compound; space group; system; measured; theory; result
Ba8Cu3Ag3Zn2; P1; -; -; hybrid DFT (HSE06); formation energy -0.14 eV/atom
InWCa2O6; Fm-3m, #225; at p = 8 GPa; -; TM; volume 12.6 Å³/atom
NiCuCo4Ti2; P4/mmm, #123; at p = 10 GPa; -; DFT (PBEsol); "density of states within about 0.4 eV of the Fermi level 0.882 states/eV per atom; spin polarisation near the Fermi level -36.06 %; largest spin moment on one atom 0.691 μB"
W8SiC3; R-3m, #166; -; -; DFT (LDA); calculated band gap 0.00 eV
Sn3Br8; P21/c; -; -; DFT (LDA); volume 29.1 Å³/atom
PdMn; P4/mmm, #123; under uniaxial strain of -0.75% in the [001] direction; unstrained PdMn (CuAuI type, P4/mmm): ordered moment 4.4 μB (for Mn, 298 K, neutron diffraction); optB86b-vdW; "density of states within about 0.4 eV of the Fermi level 0.518 states/eV per atom; largest spin moment on one atom 3.658 μB; energy relative to the unstrained cell 0.286 meV/atom; uniaxial stress, positive in tension -0.802 GPa"
Cu2HgGeTe4; Ama2; -; -; DFT (r2SCAN); formation energy -0.10 eV/atom
ordered Si0.5Ge0.5S2; I-4, #82; under biaxial strain of -3% in the (100) plane; -; SCAN; calculated band gap 2.80 eV
NbAu6Ag; C2/m; -1.2% uniaxial strain along [001]; -; r2SCAN-L; density of states within about 0.2 eV of the Fermi level 0.466 states/eV per atom
NiCo6Ti5; Immm, #71; at p = 3 GPa; -; MS-PBEl; calculated band gap 0.00 eV
FeMn3Y2Si4; P-4m2, #115; strained +3% in shear between [001] and [110]; -; PBEsol+DMFT; "largest lasting moment of a d shell in the paramagnet 1.991 μB; largest instantaneous moment of a d shell 2.584 μB"
B7N3P3As; Imm2; at 4 GPa; -; DFT (r2SCAN); volume 9.1 Å³/atom